| compound | space group | case | functional | remark | result | observed |
|---|---|---|---|---|---|---|
| Ag1 Ga1 S1 Se1 | - | isolated sheet, using the InGaSSe cell parameters | PBE | - | density of states within about 0.2 eV of the Fermi level 0.739 states/eV per atom | - |
| Mg4 Pd1 | #68 | - | rev-vdW-DF2 | - | density of states within about 0.2 eV of the Fermi level 0.418 states/eV per atom | - |
| Al1 N1 Nb1 | #129 | - | BLYP | - | density of states within about 0.2 eV of the Fermi level 0.381 states/eV per atom | - |
| C1 Nb1 S1 Sc1 | #160 | -0.8% [0001] uniaxial strain | PBEsol | - | density of states within about 0.2 eV of the Fermi level 0.302 states/eV per atom; mean Fermi velocity 3.328 10⁵ m/s; energy relative to the unstrained cell 0.812 meV/atom; uniaxial stress, positive in tension -1.877 GPa | - |
| Hf1 S1 Se1 | #187 | at 1 gigapascals | optB88-vdW | doubtful | density of states within about 0.2 eV of the Fermi level 0.167 states/eV per atom | - |
| ZrTa3WC5 | Cm | +1.5% biaxial strain in the (010) plane, other dimensions held | PBEsol | - | density of states within about 0.2 eV of the Fermi level 0.324 states/eV per atom; energy relative to the unstrained cell 11.42 meV/atom; mean in-plane stress, positive in tension 10.69 GPa | - |
| Au5 Ga1 | #155 | +2% (11-20) biaxial strain | PW91 | - | density of states within about 0.2 eV of the Fermi level 0.328 states/eV per atom | - |
| Ca1 Sb2 Zn2 | #164 | at 6 gigapascals | PBE | doubtful | density of states within about 0.2 eV of the Fermi level 0.044 states/eV per atom | - |
| C1 Cr1 S1 | #31 | +1.6% (001) biaxial strain | PBEsol | - | density of states within about 0.2 eV of the Fermi level 0.666 states/eV per atom; energy relative to the unstrained cell 4.531 meV/atom; mean in-plane stress, positive in tension 3.942 GPa | - |
| B4N3Sb | P3m1 | - | GFN1-xTB (tight binding) | - | density of states within about 0.2 eV of the Fermi level 0.098 states/eV per atom | - |
| WMo2 | Fmmm | -1.5% biaxial strain in the (001) plane | PW91 | - | density of states within about 0.2 eV of the Fermi level 0.552 states/eV per atom; mean Fermi velocity 7.723 10⁵ m/s | - |
| Mn2Fe4HgGe | R-3m | - | LDA | not the ground state | density of states within about 0.2 eV of the Fermi level 0.625 states/eV per atom; spin polarisation near the Fermi level 64.41 %; largest spin moment on one atom 2.235 μB | - |
| Fe1 Ni1 | #187 | - | LDA | - | density of states within about 0.2 eV of the Fermi level 1.031 states/eV per atom; mean Fermi velocity 3.026 10⁵ m/s; spin polarisation near the Fermi level -32.87 %; largest spin moment on one atom 2.258 μB | Fe0.5Ni0.5 (alloy, Fm-3m): ordered moment = 2.54 μB (single crystal, for Fe, 300 K, disordered, neutron scattering) |
| Hf1 Se2 Sn1 Te2 | - | isolated sheet | PBEsol | - | density of states within about 0.2 eV of the Fermi level 0.255 states/eV per atom | - |
| B4 Co1 Fe3 | #6 | - | BLYP | - | density of states within about 0.2 eV of the Fermi level 0.704 states/eV per atom; spin polarisation near the Fermi level -74.00 %; largest spin moment on one atom 1.205 μB | - |
| Co1 Ru1 | #194 | - | BLYP | - | density of states within about 0.2 eV of the Fermi level 1.457 states/eV per atom; spin polarisation near the Fermi level -13.51 %; shear modulus (Hill average) 105.9 GPa; Young's modulus (Hill average) 274.1 GPa; elastic constant C11 376.1 GPa; elastic constant C12 167.8 GPa | - |